DD-PBE0 on HSE06 geometries gives Al on Si's site next to a vacancy of Si in diamond cubic Si (Fd-3m) (charge -1, spin 1, about D3d symmetry, nucleus: Si with 3 Si at 2.35 to 2.41 Å and 1 Al at 2.76 Å, with the most spin, mean of 6 alike) (remark: the ground state is unsure) a site spin magnetisation (Voronoi-cell integration) of 0.164 electrons.